| formula | system | functional | H-Cl distance at the transition state (a bond that the reaction forms) [Å] | Mo-O distance at the transition state (a bond that the reaction forms) [Å] | O-H distance at the transition state (a bond that the reaction breaks) [Å] | Mo-Cl distance at the transition state (a bond that the reaction breaks) [Å] | lower bound on the transition state's imaginary frequency [cm-1] | zero-point correction to the transition-state energy (relative to the separated reactants) [eV] |
|---|---|---|---|---|---|---|---|---|
| α-cristobalite SiO2(101) with 4.9 single silanols per nm² | reaction O-H* + MoOCl4 → O-MoOCl3* + HCl, 1.63 nm² cell | r²SCAN+rVV10 | 1.54 | 2.05 | 1.24 | 2.88 | 685 | -0.13 |